First-principles data

| crystal | space group | system | theory | remark | result |
|---|---|---|---|---|---|
| V3W5Cu2 | R-3m, rhombohedral | - | r²SCAN | - | net magnetic moment 0.00 μB/atom |
| Y2Ni2S5 | Pnma | - | r²SCAN+rVV10 | - | largest atomic moment 1.32 μB; magnetisation 0.00 T; lead of parallel spins over the best other order -33 meV per magnetic atom |
| Ga2TaO5 | P1, triclinic | - | r²SCAN | - | formation energy -2.43 eV/atom |
| Cu8Bi | P-1, triclinic | - | r²SCAN | - | formation energy 0.03 eV/atom |
| YCo | I41/amd | - | r²SCAN | - | formation energy -0.08 eV/atom |
| BaSrAlRuO6 | F-43m, cubic | (110) surface plane | r²SCAN | - | work function 4.91 eV |
| Sn2GeO6 | Pbcn, orthorhombic | - | r²SCAN+rVV10 | - | computed least direct gap 2.15 eV |
| IrN2O7 | P2_1, monoclinic | - | r²SCAN+rVV10 | the magnetic order is undecided | largest atomic moment 0.13 μB; magnetisation 0.01 T; size of the spin polarisation at Fermi level 24 % |